Calculated properties

When a neutral Al antisite on the Sc site (Al_Sc) (next to 4 Ag and 4 Al) in Sc4AgAl3 [#47] (calculated in a cell of 32 atoms) is calculated with r2SCAN+SOC, the D(E) averaged from about 0.4 eV below to about 0.4 eV above E_F is 0.609 states/eV per atom.

We ran rev-vdW-DF2 on Ti2TaNbTe2 [#99] and found that its D(E) averaged from about 0.4 eV below to about 0.4 eV above E_F is 0.751 states/eV per atom and its mixing energy relative to TiNbTe and TiTaTe in the P4/nmm structure is -0.287 meV atom⁻¹.

When a neutral Al-site vacancy (V_Al) (next to 9 Al and 3 W) in WAl5 [#2] (calculated in a cell of 36 atoms) is calculated with HSE06, the D(E) averaged from about 0.4 eV below to about 0.4 eV above E_F is 0.140 states/eV per atom.

When La5NiTe2 [#55] is calculated with OFR2, the D(E) averaged from about 0.4 eV below to about 0.4 eV above E_F is 1.187 states/eV per atom.

We ran TASK on Nb14WMn [#123] and found that its D(E) averaged from about 0.4 eV below to about 0.4 eV above E_F is 1.108 states/eV per atom.

When Ir3RuO8 [#71] is calculated with vdW-DF3-opt2, the D(E) averaged from about 0.4 eV below to about 0.4 eV above E_F is 0.482 states/eV per atom and the mixing energy relative to RuO2 and IrO2 in the P42/mnm structure is -8.316 meV atom⁻¹.

When BaSr2Zn [#99] is calculated with r²SCAN, the D(E) averaged from about 0.4 eV below to about 0.4 eV above E_F is 0.998 states/eV per atom.

When Cd6NiPtAu4 [#139] is calculated with SCAN, the D(E) averaged from about 0.4 eV below to about 0.4 eV above E_F is 0.337 states/eV per atom.

When a neutral Al-site vacancy (V_Al) (site 2 of 3) in IrRh4Al5 [#123] (calculated in a cell of 40 atoms) is calculated with LDA, the D(E) averaged from about 0.4 eV below to about 0.4 eV above E_F is 0.213 states/eV per atom.

When Pb substituting for Sb in CuSbSnS4 [Imma] (1 in 4) is calculated with LDA, the D(E) averaged from about 0.4 eV below to about 0.4 eV above E_F is 0.286 states/eV per atom.

We ran r²SCAN on Pd substituting for Al in Pt3Al [I4/mcm] (1 in 8) and found that its D(E) averaged from about 0.4 eV below to about 0.4 eV above E_F is 0.721 states/eV per atom.

We ran vdW-DF2 on a Cd substitutional on In (Cd_In) (site 1 of 3) in Au4In7Bi [#215] (substituted fraction x = 1/14) and found that its D(E) averaged from about 0.4 eV below to about 0.4 eV above E_F is 0.335 states/eV per atom.

When a Ga substitutional on Sn (Ga_Sn) (site 2 of 4) in Sn4Si3Ge5 [#8] (6.25% Ga doping) is calculated with PBEsol, the D(E) averaged from about 0.4 eV below to about 0.4 eV above E_F is 0.117 states/eV per atom.

When an Au substitutional on Ta (Au_Ta) (site 1 of 2) in 6R-tantalum(IV) selenide (substituted fraction x = 1/8) is calculated with HSE12, the D(E) averaged from about 0.4 eV below to about 0.4 eV above E_F is 0.367 states/eV per atom.

We ran HSEsol on Cu substituting for Pd (next to 7 Ga, 1 Hf and 6 Pd) in HfPd3Ga2 [P-3m1] (1 in 18) and found that its D(E) averaged from about 0.4 eV below to about 0.4 eV above E_F is 0.350 states/eV per atom.

We ran r2SCAN+D3(BJ) on a neutral Sb-site vacancy (V_Sb) (site 2 of 3) in Sb3AsTe3 [#12] (calculated in a cell of 42 atoms) and found that its D(E) averaged from about 0.4 eV below to about 0.4 eV above E_F is 0.296 states/eV per atom.

When HfZrInAl [#99] is calculated with PBEsol, the D(E) averaged from about 0.4 eV below to about 0.4 eV above E_F is 0.668 states/eV per atom.

We ran r²SCAN on a W substitutional on Cr (W_Cr) (6-fold site) in eta-Nb3Cr3C (substituted fraction x = 1/12) (remark: doubtful: the average over energy may be far from the value at the Fermi level itself, and can even change the other way) and found that its D(E) averaged from about 0.4 eV below to about 0.4 eV above E_F is 0.682 states/eV per atom.

When a Zn substitutional on Co (Zn_Co) in χ-WCo3 (substituted fraction x = 1/18) is calculated with PBEsol, the D(E) averaged from about 0.4 eV below to about 0.4 eV above E_F is 0.824 states/eV per atom, the spin polarization ratio near the Fermi energy is -2.39 %, the total spin moment per cell is 2.056 Bohr magnetons and the largest local magnetic moment (spin contribution) is 0.300 Bohr magnetons.

We ran PBEsol on a Mg substitutional on Zn (Mg_Zn) in Pt9CuZn2 [#123] (substituted fraction x = 1/8) and found that its D(E) averaged from about 0.4 eV below to about 0.4 eV above E_F is 0.758 states/eV per atom.

When substitutional Sb (Sb_W) in body-centered cubic wolfram (substituted fraction x = 1/32) is calculated with optB88-vdW, the D(E) averaged from about 0.4 eV below to about 0.4 eV above E_F is 0.505 states/eV per atom.

We ran BEEF-vdW on a Te substitutional on Se (Te_Se) in Pd3Se4 [#141] (substituted fraction x = 1/16) and found that its D(E) averaged from about 0.4 eV below to about 0.4 eV above E_F is 0.568 states/eV per atom.

When a neutral Sc-site vacancy (V_Sc) (site 3 of 3) in Sc5Rh6Ga [#71] (calculated in a cell of 24 atoms) is calculated with PBEsol, the D(E) averaged from about 0.4 eV below to about 0.4 eV above E_F is 0.342 states/eV per atom.

When a Cr substitutional on Pt (Cr_Pt) in L12 Fe3Pt [#221] (substituted fraction x = 1/8) is calculated with BEEF-vdW (remark: doubtful), the D(E) averaged from about 0.4 eV below to about 0.4 eV above E_F is 1.091 states/eV per atom, the spin polarization ratio near the Fermi energy is -58.43 %, the total spin moment per cell is 62.63 Bohr magnetons and the largest local magnetic moment (spin contribution) is 2.939 Bohr magnetons.